formula & space group & case & theory & result \\
\hline
CuAgNi$_{6}$ & C2/m & - & DFT (PBEsol) & lowest optical phonon at the zone centre (negative if imaginary) 118.8 cm⁻¹ \\
Rh4Zn3P & I4/mmm & - & DFT (PBEsol) & lowest optical phonon at the zone centre (negative if imaginary) 82.19 cm⁻¹ \\
CrMn$_{2}$B$_{6}$ & P6/mmm & - & DFT (PBEsol) & lowest optical phonon at the zone centre (negative if imaginary) 146.0 cm⁻¹ \\
TiIr2 & Cmmm & - & PET-MAD-S 1.6 (machine-learned potential) & lowest optical phonon at the zone centre (negative if imaginary) 87.29 cm⁻¹ \\
Sr$_{2}$GeO$_{2}$S$_{2}$ & C2/m & - & DFT (PBEsol) & lowest optical phonon at the zone centre (negative if imaginary) -123.2 cm⁻¹; mean electronic relative permittivity 5.636; long-wavelength refractive index (mean over directions) 2.374 \\
HfWB2 & Amm2 & - & PET-OMat-S (machine-learned potential) & lowest optical phonon at the zone centre (negative if imaginary) 153.9 cm⁻¹ \\
Mg$_{3}$Ir$_{4}$Si & I4/mmm & - & hybrid DFT (HSE06) & lowest optical phonon at the zone centre (negative if imaginary) 103.8 cm⁻¹ \\
Zn$_{2}$CdMg$_{3}$Se$_{6}$ & Cm & - & PET-MAD-S 1.6 (machine-learned potential) & lowest optical phonon at the zone centre (negative if imaginary) 46.90 cm⁻¹ \\
NbTaAuSb$_{3}$ & I2$_{1}$2$_{1}$2$_{1}$ & - & PET-OMat-S (machine-learned potential) & lowest optical phonon at the zone centre (negative if imaginary) 60.11 cm⁻¹ \\
HfBaN$_{2}$O$_{8}$ & P-3 & - & MACE-MPA-0 (machine-learned potential) & lowest optical phonon at the zone centre (negative if imaginary) 43.78 cm⁻¹ \\
Au2Cu3 & R-3m & - & EAM (force field) & lowest optical phonon at the zone centre (negative if imaginary) 35.73 cm⁻¹ \\
ordered Hf$_{1.5}$Ti$_{0.5}$Cu & Amm2 & - & PET-OMat-S (machine-learned potential) & lowest optical phonon at the zone centre (negative if imaginary) 77.30 cm⁻¹ \\
AuNb$_{5}$ & C2/m & - & PET-MAD-S 1.6 (machine-learned potential) & lowest optical phonon at the zone centre (negative if imaginary) 91.91 cm⁻¹ \\
URhGa5 & P4/mmm & +1.6% uniaxial strain along [100] & MACE-MPA-0 (machine-learned potential) & lowest optical phonon at the zone centre (negative if imaginary) 95.59 cm⁻¹ \\
AlGaAsSb & P3m1 & - & PET-OMAD-S (machine-learned potential) & lowest optical phonon at the zone centre (negative if imaginary) 49.49 cm⁻¹ \\
Al$_{6}$AuAgTi$_{8}$ & I4/mmm & - & MACE-MPA-0 (machine-learned potential) & lowest optical phonon at the zone centre (negative if imaginary) 71.76 cm⁻¹ \\
SnZn$_{2}$SiP$_{4}$ & I-4 & - & PET-OMat-S (machine-learned potential) & lowest optical phonon at the zone centre (negative if imaginary) 94.99 cm⁻¹ \\
Co$_{6}$FeMn & Cmmm & - & PET-OMat-S (machine-learned potential) & lowest optical phonon at the zone centre (negative if imaginary) 152.5 cm⁻¹ \\
CrTa$_{8}$ & I4/mmm & - & PET-OMat-S (machine-learned potential) & lowest optical phonon at the zone centre (negative if imaginary) 69.63 cm⁻¹ \\
RhCa$_{8}$ & Fm-3m & - & hybrid DFT (HSE06) & lowest optical phonon at the zone centre (negative if imaginary) 61.32 cm⁻¹ \\
Ti$_{2}$Sc$_{2}$O$_{7}$ & Fd-3m & - & rigid-ion Morse (force field) & lowest optical phonon at the zone centre (negative if imaginary) -119.6 cm⁻¹ \\
Zr2Sn3S6Se4 & P3m1 & - & PET-OMat-S+D3(BJ) (machine-learned potential) & lowest optical phonon at the zone centre (negative if imaginary) 16.34 cm⁻¹ \\
HfTiCN & P4/mmm & - & optB88-vdW & lowest optical phonon at the zone centre (negative if imaginary) 217.1 cm⁻¹ \\
SrYNaSe3 & Cmcm & - & PET-OMAD-S (machine-learned potential) & lowest optical phonon at the zone centre (negative if imaginary) 28.58 cm⁻¹ \\